With r²SCAN, we obtain for a Si vacancy near the interface of SiO2 on Si0.75Ge0.25(110) strained to Si (2.9 Å into the Si0.75Ge0.25 from interface 1, at a site bonded to 2 Ge + 2 Si) (remark: one site in one model; a metastable level in HSE06; the carrier is trapped on other atoms nearby; the same calculation in HSE06 missed its lab check) a transition level above valence band of Si0.75Ge0.25 (-1/-2) of 0.45 eV.